Relaxed structures from a DFT study of these cases:
- O on N's site with added H near the interface of pseudomorphic Al0.25Ga0.75N on GaN(0001)
- O on N's site near the interface of pseudomorphic Al0.25Ga0.75N on GaN(0001)

They can include metastable forms and reference structures, such as a clean host or a free molecule. Learned potentials proposed many of the starting structures, and made any amorphous part.

A periodic cell (Al20Ga140HN159O), relaxed in r2SCAN:
321
Lattice="12.7344 0 0 0 11.0283 0 0 0 25.7721" pbc="T T T"
N -0.001 1.84 0.712
N 3.183 1.838 0.667
N 6.366 1.84 0.713
N 9.55 1.838 0.667
N 1.589 4.594 0.711
N 4.776 4.594 0.713
N 7.956 4.594 0.713
N 11.143 4.594 0.712
N -0.001 7.352 0.666
N 3.183 7.354 0.712
N 6.366 7.352 0.667
N 9.549 7.354 0.712
N 1.592 10.108 0.713
N 4.773 10.108 0.713
N 7.96 10.108 0.713
N 11.139 10.108 0.712
Ga 1.596 0.922 1.339
Ga 4.769 0.922 1.339
Ga 7.963 0.922 1.34
Ga 11.136 0.922 1.339
Ga 3.183 3.67 1.339
Ga 9.55 3.67 1.339
Ga 1.585 6.436 1.338
Ga 4.78 6.436 1.339
Ga 7.953 6.436 1.34
Ga 11.146 6.436 1.338
Ga 6.366 9.184 1.34
Ga 12.733 9.184 1.339
Ga 6.366 3.676 1.351
Ga 12.733 3.676 1.35
Ga 3.183 9.19 1.351
Ga 9.549 9.19 1.351
N 1.592 0.919 3.292
N 4.773 0.92 3.292
N 7.959 0.919 3.293
N 11.139 0.92 3.292
N 3.183 3.674 3.292
N 6.367 3.676 3.3
N 9.549 3.673 3.292
N 12.733 3.676 3.299
N 1.589 6.434 3.291
N 4.777 6.434 3.292
N 7.956 6.434 3.293
N 11.142 6.434 3.292
N 3.183 9.19 3.299
N 6.367 9.188 3.293
N 9.549 9.19 3.3
N 12.733 9.188 3.292
Ga 3.183 1.838 3.934
Ga 6.367 1.836 3.932
Ga 9.549 1.838 3.936
Ga 12.733 1.837 3.931
Ga 1.591 4.595 3.93
Ga 4.774 4.596 3.932
Ga 7.959 4.596 3.932
Ga 11.14 4.595 3.931
Ga 3.183 7.351 3.93
Ga 6.367 7.353 3.936
Ga 9.55 7.352 3.933
Ga 12.733 7.352 3.933
Ga 1.59 10.109 3.932
Ga 4.775 10.109 3.932
Ga 7.957 10.11 3.935
Ga 11.142 10.109 3.931
N 3.183 1.837 5.885
N 6.367 1.836 5.885
N 9.548 1.837 5.887
N 12.732 1.837 5.883
N 1.591 4.595 5.882
N 4.776 4.596 5.884
N 7.959 4.596 5.885
N 11.14 4.595 5.883
N 3.183 7.352 5.882
N 6.367 7.354 5.888
N 9.549 7.353 5.886
N 12.733 7.351 5.883
N 1.59 10.107 5.885
N 4.775 10.109 5.884
N 7.957 10.11 5.889
N 11.14 10.109 5.884
Ga 1.589 0.917 6.52
Ga 4.775 0.918 6.523
Ga 7.957 0.92 6.529
Ga 11.14 0.918 6.523
Ga 3.183 3.677 6.52
Ga 6.368 3.674 6.522
Ga 9.549 3.675 6.524
Ga 12.733 3.676 6.519
Ga 1.591 6.434 6.52
Ga 4.774 6.435 6.521
Ga 7.958 6.434 6.525
Ga 11.141 6.433 6.523
Ga 3.185 9.189 6.523
Ga 6.365 9.192 6.528
Ga 9.549 9.191 6.526
Ga 12.731 9.188 6.521
N 1.589 0.915 8.471
N 4.775 0.918 8.475
N 7.955 0.921 8.483
N 11.138 0.917 8.474
N 3.185 3.678 8.47
N 6.371 3.672 8.476
N 9.549 3.674 8.475
N 12.732 3.676 8.472
N 1.591 6.434 8.47
N 4.776 6.438 8.471
N 7.958 6.434 8.478
N 11.14 6.434 8.474
N 3.188 9.187 8.477
N 6.364 9.195 8.482
N 9.548 9.192 8.482
N 12.728 9.186 8.472
Ga 3.182 1.837 9.105
Ga 6.361 1.835 9.125
Ga 9.55 1.837 9.119
Ga 12.731 1.835 9.108
Ga 1.591 4.597 9.107
Ga 4.781 4.6 9.1
Ga 7.961 4.596 9.115
Ga 11.138 4.596 9.109
Ga 0 7.348 9.115
Ga 3.182 7.348 9.116
Ga 6.367 7.356 9.114
Ga 9.55 7.352 9.117
Ga 1.589 10.1 9.102
Ga 4.773 10.115 9.125
Ga 7.956 10.112 9.12
Ga 11.143 10.111 9.119
N 4.793 4.608 11.045
N 1.587 10.085 11.047
N 3.175 1.84 11.051
N 6.354 1.833 11.086
N 9.55 1.836 11.072
N 12.731 1.833 11.056
N 1.594 4.594 11.055
N 7.964 4.6 11.07
N 11.134 4.598 11.058
N 0.001 7.342 11.066
N 3.182 7.341 11.071
N 6.369 7.362 11.067
N 9.551 7.354 11.072
N 4.771 10.122 11.085
N 7.955 10.115 11.076
N 11.145 10.113 11.075
Ga 1.587 0.896 11.673
Ga 4.745 0.935 11.743
Ga 7.956 0.924 11.716
Ga 11.149 0.924 11.727
Ga 3.2 3.687 11.672
Ga 6.37 3.679 11.694
Ga 9.552 3.675 11.709
Ga 12.731 3.676 11.682
Ga 1.589 6.418 11.725
Ga 4.78 6.437 11.704
Ga 7.957 6.439 11.709
Ga 11.143 6.431 11.709
Ga 3.18 9.181 11.696
Ga 6.363 9.198 11.714
Ga 9.55 9.195 11.702
Ga 12.732 9.178 11.706
N 1.61 0.841 13.6
N 3.26 3.693 13.598
N 6.386 3.68 13.645
N 12.701 3.692 13.611
N 3.187 9.165 13.647
N 7.978 0.945 13.678
N 11.129 0.948 13.686
N 4.673 0.976 13.722
N 9.546 3.642 13.671
N 1.56 6.417 13.685
N 4.82 6.466 13.667
N 7.928 6.46 13.671
N 11.164 6.451 13.671
N 12.722 9.128 13.669
N 6.358 9.174 13.677
N 9.548 9.199 13.651
Ga 6.339 1.843 14.278
Al 9.558 1.839 14.271
Ga 0.082 1.865 14.303
Al 3.031 1.923 14.289
Ga 1.608 4.5 14.304
Ga 4.802 4.611 14.255
Ga 7.966 4.6 14.282
Ga 11.139 4.595 14.274
Al 0.003 7.329 14.27
Ga 3.177 7.329 14.28
Al 6.369 7.367 14.268
Ga 9.552 7.36 14.283
Ga 1.587 10.072 14.255
Ga 4.752 10.13 14.278
Ga 7.957 10.118 14.285
Ga 11.148 10.12 14.281
H 1.704 2.691 15.018
N 9.541 1.841 16.17
N 6.367 1.876 16.246
N 4.799 4.563 16.232
N 7.925 4.577 16.244
N 11.175 4.577 16.242
N 6.366 7.346 16.167
N 3.187 7.395 16.246
N 9.549 7.385 16.244
N 12.731 7.361 16.171
N 1.631 10.104 16.233
N 4.745 10.089 16.247
N 7.987 10.091 16.247
N 11.105 10.087 16.245
O 3.267 1.788 16.252
N 12.694 1.855 16.288
N 1.557 4.62 16.289
Ga 7.972 0.922 16.847
Al 6.369 3.677 16.844
Ga 9.552 3.671 16.846
Ga 4.779 6.44 16.843
Ga 7.955 6.434 16.845
Ga 11.148 6.436 16.845
Al 3.185 9.191 16.844
Ga 6.373 9.171 16.846
Al 9.549 9.185 16.842
Ga 12.725 9.186 16.843
Ga 1.524 0.894 16.869
Ga 4.863 0.868 16.891
Ga 11.107 0.911 16.86
Ga 3.171 3.745 16.87
Al 12.732 3.677 16.851
Ga 1.581 6.466 16.861
N 6.366 3.675 18.736
N 12.731 3.677 18.744
N 3.184 9.192 18.737
N 9.548 9.188 18.736
N 1.631 0.941 18.8
N 4.748 0.934 18.817
N 7.99 0.938 18.807
N 11.101 0.933 18.82
N 3.184 3.629 18.8
N 9.55 3.637 18.806
N 4.807 6.448 18.803
N 1.559 6.462 18.821
N 7.925 6.451 18.805
N 11.176 6.454 18.806
N 6.366 9.149 18.805
N 0 9.157 18.804
Al 3.188 1.835 19.415
Ga 6.376 1.849 19.423
Al 9.547 1.839 19.416
Ga 12.724 1.847 19.413
Ga 1.578 4.598 19.413
Ga 4.787 4.592 19.416
Ga 7.955 4.593 19.411
Ga 11.144 4.595 19.413
Al 6.368 7.349 19.409
Ga 3.185 7.36 19.416
Ga 9.55 7.358 19.41
Al 12.731 7.356 19.414
Ga 1.598 10.1 19.416
Ga 4.771 10.094 19.423
Ga 7.965 10.104 19.412
Ga 11.133 10.103 19.416
N 3.184 1.837 21.297
N 9.548 1.839 21.303
N 6.366 7.351 21.297
N 12.732 7.354 21.302
N 0 1.874 21.368
N 6.367 1.876 21.374
N 1.56 4.575 21.368
N 4.806 4.575 21.368
N 7.924 4.576 21.368
N 11.174 4.577 21.37
N 3.185 7.391 21.372
N 9.549 7.389 21.368
N 1.625 10.091 21.369
N 4.742 10.089 21.373
N 7.99 10.09 21.369
N 11.108 10.088 21.372
Ga 1.597 0.923 21.977
Ga 4.769 0.922 21.978
Ga 7.966 0.921 21.978
Ga 11.134 0.922 21.974
Ga 3.182 3.668 21.977
Al 6.367 3.677 21.978
Ga 9.549 3.669 21.976
Al 12.733 3.676 21.974
Ga 1.584 6.438 21.974
Ga 4.782 6.437 21.976
Ga 7.952 6.436 21.974
Ga 11.147 6.437 21.975
Al 3.183 9.19 21.979
Ga 6.368 9.18 21.977
Al 9.549 9.188 21.976
Ga 12.732 9.183 21.977
N 1.626 0.939 23.929
N 4.739 0.939 23.93
N 7.992 0.938 23.931
N 11.107 0.939 23.929
N 3.183 3.635 23.929
N 9.549 3.636 23.93
N -0.001 3.676 23.865
N 6.366 3.676 23.867
N 1.556 6.453 23.928
N 4.809 6.453 23.93
N 7.923 6.453 23.929
N 11.176 6.453 23.93
N 6.366 9.149 23.93
N -0.001 9.15 23.93
N 3.182 9.19 23.868
N 9.549 9.19 23.867
Al 3.183 1.838 24.544
Ga 6.367 1.843 24.535
Al 9.55 1.838 24.543
Ga 12.733 1.843 24.534
Ga 1.586 4.593 24.534
Ga 4.778 4.593 24.535
Ga 7.954 4.593 24.535
Ga 11.145 4.593 24.534
Al -0.001 7.352 24.542
Ga 3.183 7.356 24.534
Al 6.367 7.351 24.543
Ga 9.55 7.356 24.534
Ga 1.594 10.107 24.536
Ga 4.771 10.106 24.535
Ga 7.962 10.106 24.535
Ga 11.137 10.107 24.534

A periodic cell (Al20Ga140HN159O, charge +2), relaxed in r2SCAN:
321
Lattice="12.7344 0 0 0 11.0283 0 0 0 25.7721" pbc="T T T"
N 0 1.84 0.722
N 3.184 1.838 0.677
N 6.367 1.84 0.719
N 9.551 1.838 0.675
N 1.591 4.594 0.722
N 4.777 4.595 0.719
N 7.957 4.595 0.718
N 11.145 4.594 0.721
N 0 7.353 0.677
N 3.184 7.355 0.719
N 6.367 7.353 0.67
N 9.551 7.354 0.719
N 1.594 10.109 0.721
N 4.774 10.109 0.719
N 7.96 10.109 0.718
N 11.141 10.109 0.721
Ga 1.597 0.923 1.347
Ga 4.77 0.922 1.344
Ga 7.964 0.922 1.343
Ga 11.137 0.923 1.345
Ga 3.184 3.671 1.346
Ga 9.551 3.671 1.344
Ga 1.587 6.436 1.344
Ga 4.781 6.437 1.342
Ga 7.953 6.437 1.341
Ga 11.147 6.436 1.343
Ga 0 9.185 1.345
Ga 6.367 9.184 1.341
Ga 0 3.676 1.357
Ga 6.367 3.677 1.354
Ga 3.184 9.191 1.356
Ga 9.551 9.191 1.355
N 1.593 0.921 3.303
N 4.773 0.92 3.299
N 7.961 0.92 3.299
N 11.142 0.921 3.302
N 0 3.675 3.309
N 3.183 3.674 3.302
N 6.367 3.676 3.304
N 9.551 3.674 3.301
N 1.591 6.433 3.299
N 4.778 6.435 3.297
N 7.956 6.435 3.296
N 11.144 6.433 3.298
N 0 9.19 3.301
N 3.183 9.191 3.307
N 6.367 9.188 3.296
N 9.551 9.191 3.306
Ga 0 1.837 3.934
Ga 3.184 1.837 3.936
Ga 6.367 1.838 3.927
Ga 9.551 1.837 3.934
Ga 1.592 4.595 3.932
Ga 4.776 4.597 3.928
Ga 7.959 4.597 3.927
Ga 11.143 4.595 3.931
Ga 0 7.352 3.929
Ga 3.185 7.351 3.928
Ga 6.367 7.353 3.932
Ga 9.55 7.351 3.926
Ga 1.592 10.111 3.932
Ga 4.777 10.109 3.928
Ga 7.957 10.109 3.927
Ga 11.143 10.111 3.931
N 0.001 1.837 5.899
N 3.183 1.836 5.897
N 6.367 1.839 5.886
N 9.552 1.836 5.895
N 1.59 4.594 5.894
N 4.777 4.596 5.886
N 7.957 4.596 5.885
N 11.145 4.594 5.893
N 0 7.352 5.885
N 3.185 7.351 5.886
N 6.367 7.352 5.889
N 9.549 7.351 5.884
N 1.593 10.112 5.895
N 4.778 10.109 5.886
N 7.956 10.108 5.885
N 11.142 10.112 5.893
Ga 1.591 0.919 6.522
Ga 4.779 0.916 6.511
Ga 7.955 0.916 6.51
Ga 11.143 0.919 6.521
Ga 0 3.675 6.521
Ga 3.188 3.678 6.509
Ga 6.367 3.676 6.514
Ga 9.546 3.679 6.507
Ga 1.593 6.437 6.51
Ga 4.777 6.433 6.515
Ga 7.958 6.433 6.514
Ga 11.141 6.437 6.509
Ga 0 9.188 6.507
Ga 3.189 9.188 6.511
Ga 6.367 9.189 6.516
Ga 9.546 9.188 6.509
N 1.59 0.92 8.503
N 4.78 0.915 8.473
N 7.953 0.915 8.47
N 11.145 0.92 8.5
N 0 3.673 8.504
N 3.19 3.679 8.471
N 6.367 3.674 8.479
N 9.544 3.68 8.466
N 1.594 6.438 8.471
N 4.777 6.432 8.477
N 7.957 6.433 8.475
N 11.14 6.439 8.469
N 0 9.184 8.468
N 3.191 9.188 8.475
N 6.367 9.19 8.478
N 9.544 9.187 8.471
Ga -0.001 1.837 9.111
Ga 3.201 1.845 9.081
Ga 6.367 1.837 9.102
Ga 9.533 1.846 9.079
Ga 1.609 4.606 9.084
Ga 4.78 4.598 9.104
Ga 7.955 4.598 9.102
Ga 11.125 4.606 9.082
Ga -0.001 7.347 9.097
Ga 3.189 7.35 9.1
Ga 6.368 7.352 9.102
Ga 9.546 7.35 9.1
Ga 1.594 10.091 9.082
Ga 4.78 10.109 9.104
Ga 7.956 10.108 9.102
Ga 11.14 10.09 9.081
N 3.213 1.849 11.048
N 9.522 1.849 11.039
N 1.62 4.614 11.049
N 11.116 4.615 11.044
N 1.596 10.079 11.049
N 11.138 10.077 11.043
N 6.366 1.837 11.07
N 4.776 4.596 11.072
N 7.958 4.597 11.066
N 0 7.346 11.061
N 3.192 7.347 11.065
N 9.543 7.347 11.064
N 6.368 7.352 11.063
N 4.779 10.113 11.073
N 7.956 10.112 11.067
N 0.001 1.833 11.177
Ga 1.678 0.869 11.606
Ga 11.051 0.867 11.607
Ga 12.732 3.777 11.602
Ga 4.791 0.917 11.7
Ga 7.947 0.917 11.699
Ga 3.193 3.68 11.696
Ga 6.37 3.678 11.688
Ga 9.541 3.68 11.695
Ga 1.599 6.449 11.698
Ga 4.783 6.433 11.698
Ga 7.954 6.432 11.7
Ga 11.133 6.448 11.699
Ga 3.198 9.176 11.687
Ga 6.37 9.185 11.698
Ga 9.536 9.176 11.688
Ga 12.732 9.178 11.692
Ga 12.729 1.834 13.525
N 1.654 0.921 13.63
N 11.081 0.916 13.61
N -0.001 3.717 13.589
N 6.368 3.676 13.642
N 3.182 9.188 13.642
N 9.552 9.191 13.641
N 4.738 0.94 13.684
N 7.991 0.938 13.666
N 3.179 3.633 13.68
N 9.555 3.638 13.661
N 1.561 6.449 13.666
N 4.806 6.449 13.666
N 7.929 6.45 13.665
N 11.173 6.449 13.665
N -0.001 9.156 13.66
N 6.367 9.155 13.666
Al 3.187 1.841 14.231
Ga 6.374 1.842 14.272
Al 9.547 1.844 14.265
Ga 1.593 4.6 14.274
Ga 4.785 4.599 14.272
Ga 7.96 4.598 14.28
Ga 11.132 4.598 14.282
Ga 3.187 7.348 14.279
Al 12.732 7.349 14.265
Al 6.37 7.351 14.265
Ga 9.548 7.351 14.281
Ga 1.589 10.092 14.269
Ga 4.778 10.1 14.272
Ga 7.96 10.108 14.28
Ga 11.142 10.099 14.279
H 12.712 1.847 15.455
O 3.168 1.831 16.13
N 9.559 1.839 16.161
N 6.359 1.878 16.233
N 1.557 4.567 16.235
N 4.802 4.565 16.233
N 7.93 4.574 16.237
N 11.18 4.577 16.238
N 6.366 7.349 16.161
N 0.002 7.356 16.161
N 3.185 7.386 16.237
N 9.55 7.388 16.237
N 1.633 10.1 16.23
N 4.737 10.096 16.234
N 7.989 10.094 16.238
N 11.114 10.097 16.237
N 0.009 1.879 16.462
Al 3.189 9.18 16.85
Al 9.546 9.185 16.846
Ga 1.578 0.847 16.93
Ga 4.86 0.871 16.879
Ga 7.972 0.92 16.852
Ga 11.074 0.89 16.912
Al 6.374 3.68 16.85
Ga 9.551 3.674 16.858
Al 12.728 3.74 16.91
Ga 3.183 3.765 16.883
Ga 4.788 6.445 16.852
Ga 7.955 6.435 16.851
Ga 11.143 6.445 16.853
Ga 1.584 6.455 16.854
Ga 6.378 9.172 16.851
Ga 12.726 9.176 16.857
N 6.367 3.677 18.733
N 3.182 9.19 18.733
N 9.552 9.193 18.732
N 1.64 0.938 18.826
N 4.735 0.943 18.791
N 7.99 0.942 18.8
N 11.104 0.935 18.837
N 3.182 3.629 18.795
N 9.553 3.638 18.806
N 0 3.689 18.772
N 4.808 6.449 18.8
N 1.56 6.451 18.802
N 7.926 6.453 18.801
N 11.175 6.455 18.803
N 0.003 9.156 18.804
N 6.365 9.155 18.799
Al 3.192 1.841 19.438
Al 9.543 1.844 19.435
Ga 6.375 1.853 19.426
Ga 12.727 1.853 19.446
Ga 1.584 4.602 19.445
Ga 4.793 4.595 19.427
Ga 7.955 4.596 19.422
Ga 11.137 4.603 19.44
Al -0.001 7.352 19.42
Ga 3.186 7.356 19.423
Al 6.369 7.352 19.416
Ga 9.549 7.362 19.421
Ga 1.602 10.088 19.443
Ga 4.769 10.096 19.426
Ga 7.966 10.106 19.421
Ga 11.133 10.096 19.439
N 3.187 1.841 21.307
N 9.548 1.841 21.311
N 0.002 7.353 21.301
N 6.366 7.353 21.297
N 0.002 1.876 21.381
N 6.365 1.876 21.368
N 1.564 4.578 21.381
N 4.807 4.576 21.369
N 7.925 4.577 21.369
N 11.173 4.579 21.381
N 3.184 7.392 21.369
N 9.551 7.392 21.369
N 1.625 10.091 21.379
N 4.742 10.094 21.368
N 7.992 10.092 21.368
N 11.111 10.088 21.38
Ga 1.601 0.923 21.995
Ga 4.771 0.923 21.992
Ga 7.965 0.922 21.989
Ga 11.133 0.922 21.992
Al -0.001 3.68 21.992
Ga 3.187 3.671 21.996
Al 6.368 3.677 21.985
Ga 9.548 3.671 21.993
Ga 1.586 6.442 21.991
Ga 4.784 6.439 21.985
Ga 7.952 6.438 21.984
Ga 11.148 6.441 21.99
Ga -0.001 9.18 21.994
Al 3.186 9.19 21.989
Ga 6.369 9.182 21.984
Al 9.549 9.189 21.987
N 1.628 0.94 23.939
N 4.741 0.94 23.936
N 7.993 0.94 23.935
N 11.108 0.94 23.938
N 3.184 3.636 23.939
N 9.55 3.637 23.938
N 0.001 3.677 23.876
N 6.367 3.676 23.87
N 1.557 6.455 23.937
N 4.81 6.453 23.932
N 7.924 6.454 23.932
N 11.178 6.455 23.937
N 0.001 9.151 23.939
N 3.185 9.191 23.873
N 6.367 9.151 23.931
N 9.55 9.191 23.872
Ga 0 1.844 24.547
Ga 6.368 1.844 24.545
Ga 1.588 4.594 24.547
Ga 4.781 4.594 24.545
Ga 7.954 4.594 24.543
Ga 11.146 4.594 24.545
Ga 3.185 7.357 24.545
Al 6.367 7.353 24.548
Ga 9.55 7.358 24.543
Ga 1.597 10.107 24.547
Ga 4.772 10.107 24.544
Ga 7.962 10.107 24.543
Ga 11.138 10.107 24.545
Al 3.185 1.839 24.556
Al 9.55 1.839 24.553
Al 0 7.353 24.555

A periodic cell (Al20Ga140HN159O, charge +1, net moment 1 μB), relaxed in r2SCAN:
321
Lattice="12.7344 0 0 0 11.0283 0 0 0 25.7721" pbc="T T T"
N 0 1.84 0.72
N 3.184 1.839 0.674
N 6.367 1.84 0.717
N 9.551 1.838 0.673
N 1.591 4.594 0.719
N 4.777 4.595 0.717
N 7.957 4.595 0.717
N 11.144 4.594 0.719
N 0 7.353 0.675
N 3.184 7.355 0.718
N 6.367 7.353 0.669
N 9.551 7.355 0.717
N 1.594 10.109 0.719
N 4.774 10.109 0.717
N 7.961 10.109 0.717
N 11.141 10.109 0.719
Ga 1.597 0.923 1.344
Ga 4.77 0.922 1.342
Ga 7.964 0.922 1.342
Ga 11.137 0.923 1.343
Ga 3.184 3.671 1.344
Ga 9.551 3.671 1.343
Ga 1.587 6.436 1.342
Ga 4.782 6.437 1.341
Ga 7.953 6.437 1.34
Ga 11.147 6.436 1.342
Ga 0 9.185 1.343
Ga 6.367 9.184 1.34
Ga 0 3.676 1.355
Ga 6.367 3.677 1.352
Ga 3.184 9.191 1.354
Ga 9.551 9.191 1.353
N 1.593 0.921 3.299
N 4.773 0.92 3.296
N 7.961 0.92 3.295
N 11.142 0.921 3.298
N 0 3.675 3.306
N 3.183 3.674 3.298
N 6.367 3.676 3.3
N 9.551 3.674 3.297
N 1.591 6.433 3.296
N 4.778 6.435 3.293
N 7.956 6.435 3.293
N 11.144 6.433 3.295
N 0 9.19 3.297
N 3.183 9.191 3.303
N 6.367 9.188 3.292
N 9.551 9.191 3.302
Ga 0 1.837 3.933
Ga 3.184 1.837 3.934
Ga 6.367 1.838 3.926
Ga 9.551 1.837 3.933
Ga 1.592 4.595 3.93
Ga 4.776 4.597 3.927
Ga 7.959 4.597 3.926
Ga 11.142 4.595 3.93
Ga 0 7.352 3.928
Ga 3.185 7.351 3.927
Ga 6.367 7.353 3.931
Ga 9.55 7.351 3.926
Ga 1.592 10.111 3.931
Ga 4.778 10.109 3.927
Ga 7.957 10.109 3.926
Ga 11.143 10.111 3.93
N 0 1.837 5.894
N 3.183 1.836 5.892
N 6.367 1.839 5.881
N 9.552 1.836 5.89
N 1.59 4.594 5.889
N 4.777 4.596 5.882
N 7.957 4.596 5.881
N 11.144 4.595 5.888
N 0 7.351 5.881
N 3.185 7.351 5.882
N 6.367 7.352 5.885
N 9.549 7.351 5.88
N 1.593 10.111 5.889
N 4.778 10.108 5.882
N 7.956 10.108 5.881
N 11.142 10.111 5.888
Ga 1.591 0.919 6.521
Ga 4.779 0.916 6.511
Ga 7.955 0.916 6.51
Ga 11.143 0.919 6.52
Ga 0 3.675 6.52
Ga 3.188 3.678 6.509
Ga 6.367 3.676 6.514
Ga 9.547 3.678 6.507
Ga 1.593 6.436 6.51
Ga 4.777 6.433 6.515
Ga 7.958 6.433 6.514
Ga 11.141 6.437 6.509
Ga 0 9.187 6.507
Ga 3.188 9.188 6.51
Ga 6.367 9.189 6.516
Ga 9.546 9.188 6.509
N 1.59 0.92 8.496
N 4.781 0.915 8.469
N 7.953 0.915 8.467
N 11.145 0.919 8.493
N 0 3.674 8.497
N 3.191 3.679 8.466
N 6.367 3.674 8.476
N 9.544 3.68 8.463
N 1.594 6.438 8.467
N 4.777 6.432 8.473
N 7.957 6.432 8.472
N 11.14 6.439 8.466
N 0 9.183 8.464
N 3.191 9.187 8.47
N 6.367 9.189 8.474
N 9.544 9.187 8.468
Ga -0.001 1.836 9.113
Ga 3.2 1.845 9.082
Ga 6.368 1.837 9.103
Ga 9.534 1.845 9.08
Ga 1.608 4.605 9.084
Ga 4.78 4.598 9.104
Ga 7.956 4.598 9.103
Ga 11.126 4.606 9.083
Ga 0 7.347 9.098
Ga 3.189 7.35 9.101
Ga 6.368 7.352 9.103
Ga 9.546 7.35 9.101
Ga 1.594 10.091 9.083
Ga 4.78 10.109 9.104
Ga 7.956 10.108 9.103
Ga 11.14 10.091 9.082
N 3.212 1.849 11.044
N 9.522 1.849 11.037
N 1.618 4.614 11.047
N 11.115 4.615 11.042
N 1.595 10.079 11.046
N 11.138 10.078 11.042
N 6.366 1.837 11.067
N 4.776 4.596 11.069
N 7.958 4.597 11.065
N -0.001 7.346 11.06
N 3.191 7.347 11.064
N 9.543 7.347 11.063
N 6.367 7.352 11.062
N 4.779 10.112 11.07
N 7.956 10.111 11.066
N 0 1.834 11.165
Ga 1.674 0.871 11.608
Ga 11.055 0.869 11.609
Ga 12.732 3.772 11.604
Ga 4.79 0.917 11.701
Ga 7.947 0.917 11.701
Ga 3.192 3.68 11.696
Ga 6.369 3.677 11.689
Ga 9.542 3.679 11.697
Ga 1.598 6.449 11.7
Ga 4.782 6.433 11.701
Ga 7.953 6.432 11.702
Ga 11.134 6.447 11.701
Ga 3.197 9.176 11.688
Ga 6.369 9.185 11.701
Ga 9.537 9.177 11.69
Ga 12.732 9.178 11.694
Ga 12.73 1.833 13.549
N 1.657 0.918 13.627
N 11.078 0.915 13.61
N 6.369 3.676 13.643
N 12.733 3.718 13.589
N 3.184 9.188 13.643
N 9.552 9.19 13.643
N 4.74 0.939 13.683
N 7.991 0.938 13.667
N 3.18 3.634 13.679
N 9.555 3.638 13.663
N 1.562 6.449 13.668
N 4.807 6.449 13.668
N 7.929 6.449 13.667
N 11.173 6.449 13.666
N 0 9.156 13.662
N 6.368 9.154 13.668
Al 3.188 1.841 14.23
Ga 6.374 1.842 14.275
Al 9.547 1.843 14.267
Ga 1.593 4.599 14.277
Ga 4.784 4.598 14.275
Ga 7.96 4.597 14.283
Ga 11.133 4.598 14.285
Ga 3.187 7.349 14.282
Al 12.732 7.349 14.267
Al 6.37 7.351 14.268
Ga 9.548 7.351 14.283
Ga 1.59 10.092 14.273
Ga 4.778 10.101 14.275
Ga 7.96 10.108 14.282
Ga 11.142 10.099 14.282
H 12.717 1.855 15.467
O 3.169 1.833 16.126
N 9.557 1.839 16.164
N 6.36 1.878 16.238
N 1.556 4.57 16.24
N 4.803 4.567 16.238
N 7.929 4.574 16.242
N 11.179 4.577 16.244
N 6.367 7.349 16.164
N 0 7.355 16.164
N 3.185 7.387 16.241
N 9.549 7.388 16.241
N 1.631 10.096 16.235
N 4.739 10.094 16.238
N 7.989 10.094 16.242
N 11.112 10.097 16.241
N 0.006 1.88 16.477
Al 9.546 9.185 16.848
Ga 1.584 0.85 16.93
Ga 4.852 0.876 16.878
Ga 7.971 0.921 16.853
Ga 11.074 0.891 16.913
Al 6.373 3.68 16.852
Ga 9.551 3.672 16.859
Al 12.728 3.741 16.915
Ga 3.183 3.759 16.881
Ga 4.788 6.445 16.853
Ga 7.955 6.434 16.852
Ga 11.143 6.444 16.854
Ga 1.583 6.455 16.855
Al 3.189 9.18 16.852
Ga 6.377 9.172 16.852
Ga 12.725 9.176 16.858
N 6.368 3.677 18.737
N 3.183 9.19 18.737
N 9.552 9.193 18.736
N 1.639 0.937 18.834
N 4.737 0.943 18.797
N 7.991 0.941 18.805
N 11.103 0.934 18.843
N 3.182 3.631 18.801
N 9.553 3.638 18.811
N -0.001 3.691 18.779
N 4.809 6.45 18.805
N 1.56 6.452 18.807
N 7.926 6.453 18.805
N 11.175 6.456 18.807
N 0.002 9.155 18.809
N 6.366 9.154 18.804
Al 3.192 1.841 19.438
Al 9.543 1.843 19.436
Ga 6.375 1.853 19.426
Ga 12.727 1.853 19.446
Ga 1.586 4.602 19.445
Ga 4.792 4.595 19.426
Ga 7.955 4.596 19.421
Ga 11.137 4.604 19.44
Al -0.001 7.352 19.421
Ga 3.187 7.356 19.423
Al 6.369 7.352 19.417
Ga 9.549 7.362 19.42
Ga 1.602 10.088 19.443
Ga 4.769 10.097 19.426
Ga 7.966 10.107 19.42
Ga 11.133 10.096 19.439
N 3.187 1.841 21.31
N 9.548 1.841 21.314
N 0.001 7.353 21.304
N 6.367 7.354 21.3
N 0.002 1.877 21.385
N 6.366 1.877 21.372
N 1.563 4.578 21.385
N 4.808 4.576 21.372
N 7.925 4.577 21.372
N 11.173 4.579 21.385
N 3.184 7.392 21.372
N 9.55 7.392 21.372
N 1.625 10.09 21.383
N 4.742 10.093 21.372
N 7.992 10.092 21.371
N 11.11 10.088 21.383
Ga 1.601 0.923 21.993
Ga 4.771 0.923 21.99
Ga 7.964 0.922 21.988
Ga 11.133 0.922 21.991
Al -0.001 3.68 21.992
Ga 3.187 3.671 21.995
Al 6.368 3.678 21.985
Ga 9.547 3.671 21.992
Ga 1.586 6.442 21.99
Ga 4.784 6.439 21.984
Ga 7.952 6.439 21.982
Ga 11.148 6.442 21.989
Ga -0.001 9.18 21.993
Al 3.186 9.19 21.989
Ga 6.369 9.182 21.983
Al 9.548 9.189 21.987
N 1.628 0.94 23.939
N 4.741 0.94 23.936
N 7.993 0.94 23.936
N 11.108 0.94 23.939
N 3.185 3.636 23.939
N 9.55 3.637 23.939
N 0 3.677 23.877
N 6.367 3.676 23.871
N 1.557 6.455 23.938
N 4.81 6.454 23.933
N 7.924 6.454 23.933
N 11.178 6.456 23.938
N 0.001 9.15 23.94
N 3.185 9.191 23.874
N 6.367 9.151 23.932
N 9.55 9.191 23.873
Ga 0 1.843 24.545
Ga 6.368 1.844 24.543
Ga 1.588 4.594 24.545
Ga 4.781 4.594 24.543
Ga 7.954 4.594 24.542
Ga 11.146 4.595 24.544
Ga 3.185 7.357 24.543
Al 6.368 7.353 24.547
Ga 9.55 7.358 24.542
Ga 1.597 10.107 24.544
Ga 4.773 10.107 24.543
Ga 7.962 10.107 24.542
Ga 11.138 10.107 24.544
Al 3.185 1.839 24.553
Al 9.55 1.839 24.552
Al 0 7.353 24.553
